Relaxed structures from a DFT study of interstitial C near the interface of nitrided SiO2 on the polar faces of 4H-SiC

They can include metastable forms and reference structures, such as a clean host or a free molecule. Learned potentials proposed many of the starting structures, and made any amorphous part.

A periodic cell (C84H3N13O62Si122, charge +2), relaxed in r2SCAN:
284
Lattice="11.0972 0 0 -0.4268 11.089 0 -0.4669 -0.38 26.8402" pbc="T T T"
C 7.984 0.729 0.515
C 2.025 2.08 0.701
C 10.134 2.966 0.749
C 6.344 6.536 0.737
C 3.285 7.307 0.676
C 0.215 7.982 0.654
C 1.216 5.081 0.848
N 4.999 1.398 0.907
N 7.089 3.636 0.93
N 9.26 5.889 0.933
N 8.374 8.826 0.868
N 5.405 9.59 0.859
N 2.451 10.275 0.936
N 10.546 10.997 0.878
N 4.19 4.303 0.968
Si 9.736 1.158 1.238
Si 7.101 10.038 1.223
Si 1.581 0.349 1.34
Si 6.669 1.927 1.279
Si 3.75 2.61 1.342
Si 8.784 4.205 1.305
Si 5.026 7.87 1.251
Si 1.996 8.574 1.306
Si 10.05 9.314 1.263
Si 4.136 10.775 1.339
Si 0.764 3.352 1.394
Si 5.836 4.8 1.411
Si 2.943 5.537 1.409
Si -0.149 6.288 1.421
Si 8.05 7.118 1.361
C 1.572 0.394 3.243
C 9.687 1.157 3.18
C 6.705 1.881 3.209
C 8.849 4.184 3.165
C 7.984 7.093 3.248
C 4.994 7.786 3.183
C 1.994 8.516 3.213
C 10.128 9.265 3.19
C 7.127 10.051 3.177
C 4.141 10.752 3.237
C 3.713 2.603 3.253
C 0.742 3.347 3.279
C 5.856 4.839 3.293
C 2.881 5.576 3.285
C -0.113 6.321 3.284
Si 8.423 2.451 3.573
Si 6.694 8.315 3.838
Si 3.709 9.016 3.845
Si 8.836 10.497 3.818
Si 6.271 0.152 3.852
Si 3.283 0.881 3.879
Si 0.298 1.618 3.869
Si 5.423 3.103 3.884
Si 2.453 3.842 3.899
Si 10.562 4.601 3.862
Si 7.554 5.373 3.864
Si 4.58 6.075 3.892
Si 1.597 6.806 3.886
Si 9.693 7.56 3.878
Si 0.725 9.75 3.858
C 8.504 2.79 5.434
C 8.839 10.41 5.742
C 6.231 0.083 5.77
C 3.283 0.87 5.783
C 0.281 1.595 5.784
C 5.433 3.078 5.795
C 2.435 3.83 5.789
C 10.582 4.598 5.766
C 7.537 5.376 5.768
C 4.578 6.051 5.785
C 1.597 6.793 5.784
C 9.691 7.524 5.776
C 6.682 8.285 5.757
C 3.701 8.984 5.762
C 0.729 9.731 5.767
C 8.276 1.806 6.189
Si 1.594 0.354 6.409
Si 3.696 2.599 6.42
Si 0.732 3.331 6.416
Si 8.893 4.348 6.443
Si 5.845 4.825 6.429
Si 2.874 5.559 6.416
Si -0.099 6.331 6.41
Si 7.972 7.092 6.417
Si 4.987 7.771 6.419
Si 2.007 8.505 6.426
Si 10.145 9.21 6.418
Si 7.113 9.971 6.418
Si 4.091 10.689 6.421
Si 9.854 0.868 6.541
Si 6.44 1.729 6.563
C 1.584 0.352 8.29
C 3.721 2.595 8.298
C 0.73 3.33 8.286
C 8.822 4.077 8.263
C 5.844 4.816 8.308
C 2.875 5.554 8.293
C -0.134 6.299 8.284
C 7.979 7.041 8.307
C 4.989 7.77 8.308
C 2.003 8.5 8.323
C 10.123 9.245 8.313
C 7.123 9.986 8.305
C 4.129 10.714 8.317
C 9.712 1.065 8.355
C 6.668 1.84 8.384
Si 2.025 2.069 8.909
Si 10.105 2.832 8.885
Si 1.165 5.088 8.904
Si 7.977 0.597 8.987
Si 4.945 1.345 9.002
Si 7.114 3.596 8.956
Si 4.136 4.321 8.964
Si 9.27 5.813 8.957
Si 6.267 6.544 8.957
Si 3.286 7.269 8.97
Si 0.296 8.007 8.973
Si 8.413 8.763 8.96
Si 5.412 9.481 8.965
Si 2.425 10.217 8.979
Si -0.511 10.943 9.001
C 10.079 2.829 10.724
C 2.037 2.059 10.763
C 7.136 3.589 10.837
C 1.161 5.096 10.758
C 9.268 5.792 10.843
C 6.272 6.537 10.844
C 8.413 8.771 10.845
C -0.103 -0.114 10.878
C 7.983 0.62 10.859
C 4.976 1.354 10.87
C 4.144 4.318 10.864
C 3.277 7.261 10.87
C 0.277 8.005 10.872
C 5.41 9.476 10.858
C 2.42 10.218 10.881
Si 0.728 3.327 11.177
Si 1.594 0.385 11.542
Si 9.709 1.134 11.468
Si 6.693 1.864 11.472
Si 3.693 2.597 11.496
Si 8.862 4.056 11.464
Si 5.86 4.815 11.5
Si 2.841 5.532 11.511
Si -0.121 6.265 11.514
Si 7.984 7.039 11.46
Si 4.982 7.741 11.514
Si 1.983 8.483 11.512
Si 10.117 9.263 11.512
Si 7.114 9.984 11.488
Si 4.134 10.71 11.498
C 0.728 3.32 12.897
C 6.68 1.877 13.329
C 7.995 7.049 13.316
C 9.724 1.163 13.355
C 3.683 2.605 13.393
C 8.898 4.042 13.372
C 5.901 4.824 13.404
C 2.821 5.495 13.439
C 4.966 7.714 13.427
C 1.965 8.476 13.386
C 10.11 9.302 13.407
C 7.107 9.998 13.364
C 4.135 10.702 13.377
C 1.592 0.408 13.517
C -0.131 6.243 13.457
Si 0.356 1.831 13.928
Si 2.208 3.73 13.916
Si -0.378 4.375 13.93
Si 7.658 5.323 13.947
Si 6.253 0.151 13.978
Si 3.334 0.88 14.039
Si 8.403 2.351 13.951
Si 5.42 3.122 14.017
Si 9.673 7.574 13.985
Si 6.695 8.252 13.998
Si 3.681 8.972 13.954
Si 8.802 10.543 13.973
Si 4.548 5.955 14.074
Si 1.565 6.725 14.107
Si 0.717 9.732 14.1
C 0.731 3.292 15.219
H 6.703 8.24 15.477
O 8.391 2.186 15.585
O 7.95 5.446 15.556
O 3.486 8.933 15.572
O 8.554 10.734 15.601
N 6.303 0.406 15.713
O 3.642 0.965 15.656
O 4.551 5.676 15.707
N 9.498 7.771 15.688
N 5.378 3.102 15.769
N 0.736 9.418 15.838
N 1.634 6.787 15.875
Si 7.926 0.75 16.224
Si 5.061 1.464 16.324
H 0.717 3.267 16.308
Si 2.135 8.427 16.323
Si 8.986 6.312 16.456
O 10.361 5.436 16.701
Si -0.626 8.771 16.724
Si 5.011 4.496 16.755
Si 0.613 6.245 17.195
O 6.125 5.171 17.727
O 0.031 7.675 17.736
O 7.92 0.868 17.798
O 3.905 3.932 17.835
O 8.226 6.765 17.775
O 2.601 8.404 17.843
O 9.754 9.687 17.843
O 4.912 1.524 17.936
Si 6.873 6.347 18.546
O 1.167 5.644 18.613
O 5.956 7.674 18.699
O 0.284 0.646 18.838
Si 3.993 2.598 18.771
O 2.518 1.988 18.984
Si 10.012 10.468 19.233
Si 7.623 0.382 19.304
O 6.029 10.338 19.343
Si 2.473 8.848 19.379
O 2.077 10.414 19.373
Si 1.727 0.733 19.579
O 9.008 -0.242 19.813
Si 5.537 8.833 19.754
O 7.435 5.807 19.953
Si 0.691 6.366 20.031
O 3.949 8.773 20.018
O 10.152 6.21 20.121
O 1.435 7.827 20.106
O 7.409 1.734 20.158
O 4.633 2.84 20.224
O -0.373 9.793 20.564
Si 8.813 5.521 20.756
O 8.934 3.895 20.878
O 1.426 0.847 21.183
O 6.233 8.436 21.154
Si 7.927 2.712 21.352
O 1.211 5.633 21.387
Si 5.133 2.628 21.741
Si 0.216 10.654 21.829
O 6.557 3.38 21.93
O 5.417 1.075 22.137
O 8.586 6.151 22.222
O 7.581 10.435 22.162
O 8.671 1.838 22.504
Si 6.6 9.207 22.505
O 10.533 0.022 22.779
O 3.991 3.134 22.755
O 1.264 9.886 22.805
Si 8.981 0.324 22.985
Si 1.312 5.785 22.983
O 5.301 9.81 23.253
O 2.38 6.917 23.43
Si 5.268 0.24 23.512
Si 7.733 6.626 23.482
O 7.337 8.178 23.468
O 1.83 4.382 23.575
O 6.4 5.718 23.657
O -0.078 6.162 23.713
O 3.714 0.225 23.879
Si 3.194 3.673 24.035
Si 2.036 10.348 24.154
O 8.635 0.021 24.565
O 4.6 7.329 24.735
O 6.133 0.886 24.755
O 4.206 4.689 24.791
Si 5.304 5.868 24.818
O 8.639 6.543 24.805
Si 2.999 7.526 24.78
O 2.568 9.055 24.947
O 1.511 0.125 25.136
O 2.67 2.539 25.075
Si 10.136 6.075 25.059
O -0.039 2.162 25.171
O 8.272 2.393 25.321
O 10.008 4.487 25.434
Si 7.599 0.888 25.459
Si 1.436 1.657 25.648
Si 9.752 2.926 25.755
O 2.518 6.698 26.112
O -0.276 7.17 26.096
O 6.148 5.852 26.201
H 0.8 4.698 26.598

A periodic cell (C84H3N13O62Si122, net moment 2 μB), relaxed in r2SCAN:
284
Lattice="11.0972 0 0 -0.4268 11.089 0 -0.4669 -0.38 26.8402" pbc="T T T"
C 8.022 0.656 0.479
C 2.028 2.04 0.698
C 6.352 6.507 0.743
C 3.298 7.274 0.697
C 0.223 7.925 0.686
C 10.136 2.918 0.785
N 5.011 1.36 0.88
N 7.103 3.592 0.93
C 1.223 5.04 0.864
N 8.396 8.754 0.877
N 5.418 9.551 0.86
N 2.463 10.231 0.937
N 10.566 10.942 0.887
N 4.197 4.273 0.95
N 9.261 5.802 1.004
Si 6.72 1.856 1.249
Si 7.126 9.977 1.233
Si 9.749 1.105 1.285
Si 3.757 2.573 1.325
Si 5.038 7.84 1.282
Si 2.006 8.535 1.333
Si 10.064 9.263 1.291
Si 4.151 10.746 1.349
Si 1.592 0.306 1.357
Si 0.768 3.313 1.42
Si 8.78 4.115 1.42
Si 5.85 4.768 1.4
Si 2.952 5.5 1.427
Si 8.06 7.052 1.404
Si -0.149 6.23 1.468
C 6.796 1.763 3.09
C 9.715 1.101 3.193
C 3.721 2.582 3.224
C 5.001 7.76 3.198
C 2.002 8.487 3.232
C 10.142 9.216 3.208
C 7.155 9.988 3.166
C 4.157 10.728 3.244
C 1.602 0.366 3.25
C 0.75 3.318 3.287
C 8.828 4.064 3.294
C 5.855 4.808 3.272
C 2.885 5.553 3.301
C -0.115 6.27 3.319
C 7.985 7.024 3.281
Si 5.512 2.992 3.669
Si 6.31 0.103 3.841
Si 8.856 10.461 3.835
Si 3.311 0.878 3.893
Si 0.319 1.587 3.878
Si 8.435 2.313 3.852
Si 2.457 3.821 3.916
Si 10.541 4.544 3.921
Si 7.54 5.295 3.925
Si 4.584 6.051 3.91
Si 1.591 6.779 3.911
Si 9.692 7.518 3.905
Si 6.71 8.27 3.855
Si 3.718 9.005 3.863
Si 0.734 9.73 3.873
C 5.817 2.7 5.394
C 6.323 0.031 5.759
C 3.302 0.923 5.801
C 0.326 1.599 5.776
C 8.509 2.302 5.761
C 2.317 3.884 5.801
C 10.49 4.577 5.802
C 7.507 5.307 5.818
C 4.521 6.188 5.798
C 1.56 6.813 5.803
C 9.678 7.53 5.795
C 6.701 8.249 5.77
C 3.694 9.059 5.774
C 0.729 9.744 5.776
C 8.854 10.458 5.75
C 4.995 3.526 6.1
Si 1.593 0.373 6.404
Si 9.744 1.077 6.393
Si 6.88 1.682 6.391
Si 0.657 3.348 6.414
Si 8.793 4.064 6.405
Si 2.837 5.597 6.42
Si -0.148 6.303 6.414
Si 7.975 7.034 6.424
Si 4.973 7.859 6.423
Si 2.002 8.529 6.424
Si 10.125 9.247 6.412
Si 7.16 9.938 6.405
Si 4.154 10.765 6.41
Si 3.501 2.657 6.523
Si 5.787 5.054 6.539
C 1.573 0.371 8.291
C 9.687 1.102 8.279
C 6.692 1.873 8.272
C 0.703 3.342 8.303
C 8.806 4.091 8.281
C 2.86 5.578 8.304
C -0.147 6.313 8.294
C 7.973 7.054 8.324
C 4.983 7.809 8.324
C 1.998 8.524 8.327
C 10.115 9.262 8.31
C 7.127 9.995 8.306
C 4.133 10.747 8.311
C 3.663 2.615 8.374
C 5.833 4.893 8.397
Si -0.124 -0.107 8.946
Si 7.979 0.633 8.937
Si 4.974 1.384 8.933
Si 1.984 2.079 8.941
Si 10.07 2.842 8.878
Si 7.11 3.613 8.93
Si 1.145 5.101 8.902
Si 9.253 5.81 8.941
Si 4.118 4.352 8.983
Si 6.267 6.598 8.999
Si 3.278 7.297 8.967
Si 0.285 8.026 8.959
Si 8.411 8.778 8.951
Si 5.412 9.518 8.957
Si 2.423 10.248 8.962
C 10.067 2.846 10.729
C 7.974 0.646 10.835
C 4.979 1.385 10.836
C 2.012 2.074 10.791
C 7.119 3.609 10.832
C 1.151 5.116 10.766
C 9.256 5.811 10.846
C 8.407 8.791 10.847
C -0.122 -0.091 10.853
C 4.127 4.346 10.885
C 6.266 6.577 10.881
C 3.27 7.285 10.879
C 0.27 8.027 10.871
C 5.402 9.505 10.859
C 2.412 10.243 10.877
Si 0.708 3.348 11.179
Si 9.696 1.153 11.448
Si 6.684 1.887 11.449
Si 8.846 4.074 11.45
Si 1.572 0.401 11.528
Si 3.685 2.613 11.479
Si 5.851 4.84 11.494
Si 2.829 5.556 11.512
Si -0.134 6.286 11.503
Si 7.983 7.064 11.463
Si 4.972 7.775 11.519
Si 1.974 8.509 11.502
Si 10.109 9.289 11.492
Si 7.109 10.012 11.466
Si 4.128 10.745 11.473
C 0.716 3.346 12.902
C 9.713 1.182 13.347
C 6.672 1.897 13.319
C 7.991 7.072 13.325
C 3.675 2.623 13.39
C 8.886 4.063 13.371
C 5.893 4.846 13.409
C 2.813 5.518 13.449
C 4.956 7.741 13.439
C 1.957 8.5 13.389
C 10.104 9.323 13.403
C 7.101 10.023 13.353
C 4.125 10.729 13.366
C 1.579 0.427 13.518
C -0.14 6.266 13.46
Si 0.344 1.852 13.922
Si 8.393 2.37 13.938
Si 2.199 3.75 13.913
Si -0.39 4.397 13.926
Si 7.651 5.343 13.944
Si 3.672 9.002 13.948
Si 6.245 0.173 13.958
Si 3.322 0.901 14.028
Si 5.411 3.141 14.002
Si 9.668 7.596 13.977
Si 6.689 8.279 13.992
Si 8.795 10.565 13.958
Si 4.541 5.979 14.074
Si 1.556 6.748 14.1
Si 0.707 9.756 14.093
C 0.72 3.311 15.221
H 6.705 8.278 15.473
O 8.379 2.202 15.579
O 7.948 5.462 15.559
O 3.477 8.969 15.573
O 8.548 10.748 15.594
N 6.295 0.419 15.702
O 3.632 0.981 15.654
O 4.549 5.696 15.716
N 9.5 7.786 15.689
N 5.371 3.115 15.763
N 0.729 9.442 15.842
N 1.628 6.812 15.878
Si 7.917 0.763 16.205
Si 5.055 1.476 16.308
H 0.707 3.283 16.311
Si 2.129 8.453 16.314
Si 8.986 6.329 16.449
Si 5.012 4.506 16.745
O 10.359 5.456 16.716
Si -0.629 8.785 16.718
Si 0.611 6.27 17.194
O 6.134 5.168 17.723
O 0.028 7.697 17.745
O 7.915 0.872 17.783
O 3.916 3.946 17.844
O 8.231 6.777 17.775
O 2.597 8.42 17.838
O 9.739 9.697 17.838
O 4.917 1.532 17.926
Si 6.879 6.347 18.536
O 1.167 5.664 18.614
O 5.954 7.67 18.686
O 0.306 0.647 18.809
Si 4.005 2.606 18.765
O 2.526 1.999 18.972
Si 10.02 10.484 19.216
Si 7.629 0.392 19.289
O 6.052 10.331 19.338
Si 2.481 8.854 19.375
O 2.098 10.425 19.381
Si 1.74 0.742 19.566
Si 5.548 8.828 19.746
O 9.029 -0.195 19.805
O 7.437 5.809 19.947
Si 0.691 6.377 20.034
O 3.96 8.776 20.009
O 7.397 1.744 20.138
O 10.148 6.218 20.12
O 1.445 7.835 20.11
O 4.634 2.83 20.227
O -0.361 9.804 20.541
Si 8.812 5.521 20.755
O 8.934 3.892 20.863
O 6.247 8.415 21.137
O 1.426 0.864 21.165
Si 7.925 2.708 21.341
O 1.198 5.64 21.391
Si 5.139 2.615 21.744
Si 0.23 10.662 21.812
O 6.56 3.379 21.922
O 5.44 1.064 22.134
O 7.598 10.411 22.128
O 8.587 6.137 22.222
O 8.669 1.82 22.477
Si 6.616 9.189 22.491
O 10.541 0.024 22.75
O 3.996 3.109 22.759
O 1.285 9.893 22.775
Si 8.985 0.307 22.964
Si 1.298 5.768 22.995
O 5.31 9.792 23.219
O 2.347 6.912 23.442
Si 5.29 0.222 23.509
O 1.842 4.361 23.549
Si 7.74 6.607 23.493
O 7.351 8.162 23.455
O 6.404 5.704 23.653
O -0.095 6.108 23.729
O 3.732 0.215 23.86
Si 3.195 3.653 24.041
Si 2.048 10.347 24.14
O 8.65 -0.027 24.527
O 6.167 0.841 24.744
O 4.593 7.314 24.676
O 4.211 4.674 24.78
Si 5.305 5.861 24.817
O 8.643 6.524 24.811
Si 2.996 7.515 24.785
O 2.577 9.05 24.922
O 1.51 0.119 25.1
O 2.66 2.522 25.067
Si 10.132 6.034 25.092
O -0.043 2.148 25.189
O 8.29 2.33 25.32
Si 7.634 0.821 25.47
O 9.982 4.451 25.454
Si 1.429 1.637 25.665
Si 9.742 2.891 25.806
O 2.54 6.693 26.118
O -0.273 7.122 26.116
O 6.147 5.88 26.189
H 0.801 4.671 26.614

A periodic cell (C84H3N13O62Si122, charge -1, net moment 1 μB), relaxed in r2SCAN:
284
Lattice="11.0972 0 0 -0.4268 11.089 0 -0.4669 -0.38 26.8402" pbc="T T T"
C 8.016 0.662 0.487
C 2.026 2.043 0.703
C 6.347 6.51 0.748
C 3.298 7.275 0.705
C 0.222 7.928 0.693
C 10.133 2.92 0.79
N 5.009 1.361 0.877
N 7.105 3.596 0.924
C 1.222 5.043 0.869
N 8.392 8.759 0.88
N 5.416 9.553 0.861
N 2.461 10.234 0.939
N 10.562 10.945 0.889
N 4.198 4.273 0.956
N 9.259 5.806 1.006
Si 7.12 9.984 1.245
Si 9.741 1.108 1.296
Si 6.709 1.868 1.281
Si 3.762 2.57 1.346
Si 5.036 7.844 1.298
Si 2.006 8.538 1.341
Si 10.059 9.267 1.298
Si 1.589 0.309 1.365
Si 0.767 3.316 1.432
Si 8.773 4.115 1.428
Si 5.855 4.765 1.416
Si 2.954 5.497 1.439
Si 8.056 7.055 1.41
Si 4.153 10.754 1.358
Si -0.152 6.231 1.476
C 6.766 1.796 3.108
C 9.704 1.108 3.2
C 3.705 2.573 3.224
C 4.995 7.764 3.205
C 2 8.489 3.236
C 10.138 9.219 3.211
C 7.147 9.999 3.174
C 4.156 10.733 3.249
C 1.593 0.368 3.254
C 0.747 3.324 3.293
C 8.826 4.066 3.298
C 5.868 4.821 3.268
C 2.885 5.554 3.307
C -0.118 6.272 3.324
C 7.984 7.033 3.284
Si 5.444 3.051 3.819
Si 8.849 10.467 3.837
Si 6.306 0.136 3.851
Si 3.308 0.882 3.89
Si 0.311 1.595 3.88
Si 8.405 2.316 3.86
Si 2.469 3.822 3.94
Si 10.536 4.543 3.924
Si 7.538 5.298 3.921
Si 4.586 6.039 3.93
Si 1.592 6.779 3.914
Si 9.688 7.522 3.907
Si 6.703 8.277 3.858
Si 3.72 9.012 3.866
Si 0.73 9.734 3.874
C 5.823 2.642 5.503
C 4.865 3.649 5.731
C 6.331 0.028 5.773
C 3.3 0.942 5.794
C 0.321 1.601 5.78
C 8.507 2.296 5.774
C 2.26 3.904 5.813
C 10.466 4.582 5.806
C 7.485 5.302 5.812
C 4.498 6.235 5.807
C 1.549 6.823 5.805
C 9.669 7.53 5.797
C 6.697 8.25 5.773
C 3.688 9.08 5.777
C 0.726 9.751 5.777
C 8.854 10.457 5.754
Si 1.601 0.385 6.395
Si 9.743 1.076 6.391
Si 0.633 3.355 6.417
Si 8.771 4.062 6.399
Si 2.829 5.602 6.414
Si -0.156 6.304 6.408
Si 7.961 7.021 6.415
Si 4.965 7.878 6.424
Si 2.001 8.536 6.418
Si 10.123 9.247 6.408
Si 7.161 9.935 6.404
Si 4.154 10.786 6.402
Si 6.892 1.669 6.454
Si 3.534 2.717 6.451
Si 5.726 5.013 6.471
C 1.582 0.37 8.287
C 9.694 1.094 8.284
C 6.719 1.847 8.327
C 3.699 2.616 8.322
C 0.703 3.338 8.309
C 8.807 4.083 8.282
C 5.832 4.857 8.349
C 2.859 5.577 8.304
C -0.147 6.31 8.294
C 7.973 7.044 8.32
C 4.985 7.806 8.327
C 2 8.523 8.326
C 10.119 9.257 8.312
C 7.134 9.986 8.312
C 4.14 10.744 8.311
Si -0.114 -0.109 8.939
Si 4.986 1.38 8.925
Si 2.01 2.083 8.907
Si 10.072 2.835 8.877
Si 7.114 3.601 8.924
Si 1.147 5.098 8.895
Si 9.254 5.801 8.932
Si 8.414 8.767 8.946
Si 7.996 0.616 8.956
Si 4.125 4.343 8.953
Si 6.264 6.571 8.966
Si 3.281 7.293 8.959
Si 0.288 8.022 8.952
Si 5.419 9.514 8.954
Si 2.43 10.246 8.953
C 10.07 2.837 10.732
C 4.984 1.378 10.836
C 2.027 2.073 10.77
C 7.124 3.603 10.833
C 1.154 5.111 10.763
C 9.261 5.803 10.843
C 8.412 8.781 10.847
C -0.113 -0.096 10.852
C 7.988 0.632 10.853
C 4.133 4.34 10.87
C 6.268 6.562 10.863
C 3.273 7.28 10.875
C 0.275 8.021 10.869
C 5.41 9.499 10.861
C 2.42 10.238 10.874
Si 0.716 3.34 11.165
Si 6.692 1.879 11.444
Si 8.85 4.067 11.443
Si 1.583 0.399 11.512
Si 9.705 1.145 11.45
Si 3.694 2.609 11.467
Si 5.854 4.831 11.482
Si 2.835 5.549 11.497
Si -0.13 6.28 11.493
Si 7.984 7.053 11.45
Si 4.978 7.766 11.505
Si 1.979 8.504 11.495
Si 10.115 9.283 11.485
Si 7.117 10.001 11.468
Si 4.135 10.74 11.468
C 0.724 3.336 12.892
C 6.678 1.889 13.319
C 7.993 7.063 13.319
C 9.722 1.175 13.352
C 3.681 2.618 13.384
C 8.892 4.056 13.37
C 5.897 4.839 13.405
C 2.818 5.511 13.442
C 4.961 7.733 13.432
C 1.962 8.494 13.386
C 10.109 9.317 13.401
C 7.106 10.012 13.359
C 4.13 10.722 13.365
C 1.586 0.423 13.512
C -0.135 6.259 13.456
Si 0.352 1.845 13.916
Si 8.4 2.364 13.935
Si 2.206 3.744 13.902
Si -0.383 4.389 13.914
Si 7.655 5.336 13.937
Si 3.678 8.994 13.942
Si 6.25 0.166 13.955
Si 3.328 0.896 14.021
Si 5.416 3.134 13.995
Si 9.672 7.588 13.968
Si 6.693 8.269 13.988
Si 8.801 10.558 13.958
Si 4.545 5.972 14.065
Si 1.56 6.74 14.092
Si 0.713 9.752 14.084
C 0.727 3.308 15.213
H 6.707 8.259 15.47
O 8.383 2.197 15.579
O 7.949 5.456 15.556
O 3.484 8.957 15.569
O 8.553 10.742 15.597
N 6.298 0.413 15.703
O 3.635 0.977 15.65
O 4.551 5.691 15.711
N 9.505 7.78 15.684
N 5.374 3.11 15.761
N 0.734 9.437 15.838
N 1.629 6.805 15.876
Si 7.92 0.758 16.201
Si 5.058 1.472 16.303
H 0.714 3.283 16.303
Si 2.132 8.445 16.305
Si 8.987 6.325 16.443
Si 5.013 4.502 16.737
O 10.357 5.451 16.721
Si -0.624 8.78 16.711
Si 0.612 6.265 17.191
O 6.13 5.167 17.722
O 0.029 7.693 17.743
O 7.919 0.87 17.781
O 3.917 3.942 17.84
O 8.228 6.776 17.768
O 2.597 8.418 17.833
O 9.746 9.693 17.835
O 4.916 1.527 17.923
Si 6.878 6.346 18.53
O 1.165 5.662 18.616
O 5.952 7.67 18.685
O 0.3 0.648 18.81
Si 4.005 2.601 18.761
O 2.524 1.995 18.967
Si 10.019 10.479 19.215
Si 7.629 0.389 19.285
O 6.047 10.332 19.333
Si 2.478 8.853 19.369
O 2.093 10.424 19.375
Si 1.735 0.741 19.564
Si 5.546 8.829 19.744
O 9.024 -0.209 19.8
O 7.435 5.811 19.942
Si 0.686 6.377 20.034
O 3.957 8.777 20.004
O 7.401 1.743 20.134
O 10.143 6.22 20.116
O 1.442 7.836 20.106
O 4.63 2.824 20.224
O -0.361 9.805 20.543
Si 8.808 5.522 20.755
O 8.929 3.893 20.86
O 6.245 8.42 21.135
O 1.423 0.865 21.162
Si 7.922 2.708 21.34
O 1.189 5.646 21.393
Si 5.133 2.614 21.744
Si 0.225 10.665 21.816
O 6.554 3.382 21.912
O 5.442 1.066 22.132
O 7.596 10.413 22.127
O 8.581 6.139 22.22
O 8.664 1.821 22.474
Si 6.614 9.192 22.492
O 10.533 0.029 22.747
O 3.99 3.11 22.754
O 1.281 9.899 22.776
Si 8.977 0.31 22.973
Si 1.289 5.772 23.002
O 5.307 9.796 23.214
O 2.328 6.923 23.444
O 7.349 8.162 23.45
Si 5.29 0.226 23.513
O 1.843 4.366 23.541
Si 7.738 6.606 23.498
O 6.404 5.702 23.653
O -0.107 6.102 23.731
O 3.729 0.221 23.848
Si 3.192 3.654 24.043
Si 2.046 10.354 24.144
O 8.639 -0.028 24.53
O 4.586 7.314 24.639
O 6.167 0.844 24.741
O 4.212 4.675 24.772
Si 5.301 5.866 24.817
O 8.643 6.529 24.811
Si 2.993 7.519 24.786
O 2.581 9.057 24.916
O 1.508 0.127 25.096
O 2.653 2.522 25.06
Si 10.128 6.031 25.105
O -0.046 2.152 25.189
O 8.292 2.327 25.316
Si 7.629 0.823 25.489
O 9.974 4.449 25.452
Si 1.425 1.641 25.678
Si 9.739 2.888 25.818
O 2.552 6.698 26.118
O -0.273 7.123 26.118
O 6.136 5.906 26.187
H 0.801 4.673 26.619
